Computed values

tetragonal Cl$_4$Fr$_2$I$_2$Mn (space group I4/mmm, #139), -0.5% biaxial strain parallel to (001) / r2SCAN / largest spin moment on one atom 3.221 μB / energy relative to the unstrained cell 0.003 meV/atom / mean in-plane stress, positive in tension -0.020 GPa
orthorhombic ordered CuSn$_{0.5}$Si$_{0.5}$O$_3$ (space group Pmm2, #25), under +0.75% shear between [100] and [010] / r2SCAN (remark: not the ground state; doubtful: it relaxed to a cell whose proportions differ from the given one's by over 8%) / largest spin moment on one atom 0.705 μB / energy relative to the unstrained cell 0.046 meV/atom / shear stress 0.162 GPa
rhombohedral Ba$_2$BiO$_6$Os (space group R$\bar{3}$, #148), P = 3 GPa / r²SCAN+rVV10 (remark: not the ground state) / largest spin moment on one atom 1.609 μB
AgMnInTe3 (space group P1) / HSE06 / largest spin moment on one atom 4.603 μB